{"compound": "Al1 As1 B1 Sb1", "space_group": "R3m", "system": "(112̄0) surface plane, thickness t = 7.8 Å", "method": "r²SCAN+D3(BJ)", "CBM depth below vacuum [eV]": 4.42}
{"compound": "Hf1 O4 Sn1", "space_group": "Cmmm", "system": "(100) surface plane, thickness t = 13.4 Å", "method": "rSCAN", "CBM depth below vacuum [eV]": 5.91}
{"compound": "Cd1 Na1 Sb1", "space_group": "Pnma", "system": "(010) surface plane, thickness t = 9.4 Å", "method": "DFT (PBEsol)", "CBM depth below vacuum [eV]": 3.45}
{"compound": "Ge1 Si3", "space_group": "Pmn2₁", "system": "(100) surface plane, H-terminated 5.8 Å slab", "method": "DFT-LDA", "CBM depth below vacuum [eV]": 3.21}
{"compound": "Al1 Ga1 N2", "space_group": "P3m1", "system": "(112̄0) surface plane, thickness t = 4.7 Å", "method": "PBE+D3(BJ)", "CBM depth below vacuum [eV]": 3.79}
{"compound": "zinc silicon nitride (ZnSiN₂)", "space_group": "P3m1", "system": "(112̄0) surface plane, thickness t = 4.6 Å", "method": "DFT (PBEsol)", "CBM depth below vacuum [eV]": 4.47}
{"compound": "BaSrO2", "space_group": "P4/mmm", "system": "(110) surface, 5.4 Å film", "method": "PBE+D4", "CBM depth below vacuum [eV]": 1.22}
{"compound": "rock-salt potassium hydride", "system": "(001) surface plane, thickness t = 22.4 Å", "method": "revPBE", "remark": "doubtful: the cell, or its vacuum, may be too small for this result", "CBM depth below vacuum [eV]": 0.77}
{"compound": "Ge1 Si1", "space_group": "R3m", "system": "(112̄0) surface plane, H-terminated 9.9 Å slab", "method": "HSE06@PBE", "CBM depth below vacuum [eV]": 3.30}
{"compound": "wurtzite beryllium oxide", "system": "(101̄0) surface plane, thickness t = 9.3 Å", "method": "DFT (PBE)", "CBM depth below vacuum [eV]": 1.38, "expt.": "BeO (P63mc): electron affinity = 1.5 eV"}
{"compound": "GeBi2Te4", "space_group": "R-3m", "system": "sheet, 1 layer", "method": "DFT (r2SCAN)", "CBM depth below vacuum [eV]": 4.20}
{"compound": "In2AsSb", "space_group": "P3m1", "system": "(11-20) surface, 4.5 Å film", "method": "DFT (PBE)", "CBM depth below vacuum [eV]": 3.56}
{"compound": "rubidium tetrachlorocadmate (Rb₂CdCl₄)", "space_group": "I4/mmm", "system": "(100) surface plane, thickness t = 5.2 Å", "method": "DFT (PBE)", "CBM depth below vacuum [eV]": 2.79}
{"compound": "Zn2AsI", "space_group": "P3m1", "system": "(11-20) surface, 8.3 Å film", "method": "DFT (PBE)", "CBM depth below vacuum [eV]": 3.53}
{"compound": "rh-indium oxide", "system": "(0001) surface plane, thickness t = 4.8 Å", "method": "DFT-LDA", "CBM depth below vacuum [eV]": 4.63, "expt.": "In2O3 (Ia-3): electron affinity = 4.45 eV"}
{"compound": "Al1 As2 Ga2 P1", "space_group": "P3m1", "system": "(112̄0) surface plane, thickness t = 7.9 Å", "method": "HSE06@PBE", "CBM depth below vacuum [eV]": 3.89}
{"compound": "Hf1 S4 Zr1", "space_group": "P2/m", "system": "two-dimensional (2D) nanosheet, 1 ML", "method": "PBE+D3(BJ)", "CBM depth below vacuum [eV]": 5.27}
{"compound": "chromium tantalate (CrTaO₄)", "space_group": "I4₁md", "system": "(110) surface plane, thickness t = 7.0 Å", "method": "DFT (PBEsol)", "CBM depth below vacuum [eV]": 5.32}
{"compound": "zinc telluride (ZnTe)", "space_group": "F4̄3m", "system": "(110) surface plane, thickness t = 10.9 Å", "method": "DFT (PBE)", "CBM depth below vacuum [eV]": 3.59, "expt.": "ZnTe (F-43m): electron affinity = 3.5 eV (300 K)"}
{"compound": "Hf1 S4 Ti1", "space_group": "Pc", "system": "(010) surface plane, thickness t = 18.6 Å", "method": "DFT (r2SCAN)", "CBM depth below vacuum [eV]": 5.37}
{"compound": "Ga1 In1 P2", "space_group": "P3m1", "system": "(112̄0) surface plane, thickness t = 6.1 Å", "method": "HSE06@PBE", "CBM depth below vacuum [eV]": 4.19}
{"compound": "wolframite InTaO4", "space_group": "P2/c", "system": "(001) surface, 7.8 Å film", "method": "optB88-vdW", "CBM depth below vacuum [eV]": 4.06}
{"compound": "AlBNAs", "space_group": "R3m", "system": "(11-20) surface, 4.9 Å film", "method": "DFT-LDA", "CBM depth below vacuum [eV]": 4.72}
{"compound": "SbBr3", "space_group": "R-3", "system": "sheet, 1 layer", "method": "r²SCAN+D4", "CBM depth below vacuum [eV]": 3.79}